r²SCAN+rVV10 run on ZrMoSe2Te2 (P3m1, No. 156) finished: computed VBM–CBM gap = 0.00 eV
OFR2 run on SiC (carborundum) (C2/m, No. 12), under uniaxial strain of -3.6% in the [100] direction, other dimensions fixed finished: strain-induced change in total energy = 20.64 meV per atom, uniaxial tensile stress (negative in compression) = -16.65 GPa
PET-OMAD-S (machine-learned potential) run on Sc2MoAlGa2 (C2/m) finished: arithmetic mean of the Voigt and Reuss shear moduli = 55.52 GPa, isotropic Young's modulus in the Voigt–Reuss–Hill (VRH) scheme = 141.1 GPa, max. Γ phonon freq. (computed cell) = 390.4 1/cm, E_mix (ref. Sc2MoAl3 and Sc2MoGa3, both R-3m) = -7.768 meV per atom, Poisson's ratio νH in the Hill approximation = 0.271, longitudinal acoustic velocity (polycrystalline average) = 5.591 km/s
WC run on Ti2IrGe5 (C222, No. 21) (remark: doubtful: it includes the strain energy of another functional's geometry) finished: E_f = -0.36 eV/atom
HSE run on PbZn3Te4 (P-43m, No. 215) finished: lowest ω_opt(Γ) (< 0 if imaginary) = 36.03 1/cm
r²SCAN+D3(BJ) run on F (elemental fluorine) (C2/m, No. 12), under 4.5 GPa pressure (remark: doubtful) finished: maximum distance from F to its first-shell neighbors = 1.397 Å, relative volume change = -22.22 %
TM run on Ta4Al3 (P6/mmm, No. 191) finished: E_f = -0.22 eV/atom
HSE run on InAl4N3As2 (I-4m2, No. 119) finished: θD^el = 480.4 K
PET-OMAD-S (machine-learned potential) run on Nb2VCu2 (Fmmm, No. 69) finished: volume = 14.3 Å³/atom
HSE run on cubic manganese hexafluorozirconate, +1% isotropic strain within the (001) plane finished: computed VBM–CBM gap = 5.79 eV
GGA-PBEsol run on Ba2CdWO6 (I4/m, No. 87), under 4 GPa pressure finished: lowest ω_opt(Γ) (< 0 if imaginary) = 52.79 1/cm
GGA-PBEsol run on CsYIn2I4Br2 (P1, No. 1) finished: orientationally averaged electronic relative permittivity εr,∞ = 4.457, n_avg (long-wavelength limit, mean over directions) = 2.111
GFN1-xTB (tight binding) run on GeSi9 (R3m) finished: electron effective mass m* = 0.36 m₀
r²SCAN run on Ir3In (I4/mmm) finished: mass density = 18.65 g/cm^3, mean distance to the closest neighbouring atom = 2.777 Å, cell length a = 3.993 Å, c-axis lattice parameter = 7.722 Å, mean bond length between the Ir site and its 12 nearest neighbours = 2.793 Å
GGA-PBEsol run on SrP (P-6m2) finished: computed direct gap Eg,dir = 0.984 eV
r²SCAN+D4 run on CsInO2 (R-3m, No. 166) finished: lowest ω_opt(Γ) (< 0 if imaginary) = 59.07 1/cm, orientationally averaged electronic relative permittivity εr,∞ = 4.200, n_avg (long-wavelength limit, mean over directions) = 2.050, birefringence Δn (ne − no) = -0.092